Q: What does LAK on r²SCAN geometries give for an O atom (bonded to 1 In, 1 Ga and 1 Zn; 2.74 Å from the defect) at an O vacancy holding two H (charge +2; as one H on metal and a hydroxyl; the missing O was bonded to 1 Ga and 2 Zn; nearest metals Ga at 2.1 Å, Zn at 2.2 Å, Zn at 2.5 Å, Zn at 3.3 Å and Ga at 3.9 Å) in a-InGaZnO<sub>4</sub> at a low density of 5.53 g/cm³ (remark: such values missed their lab check; a learned potential made the glass)?
A: The ¹⁷O quadrupolar coupling constant C_Q is 5.13 MHz.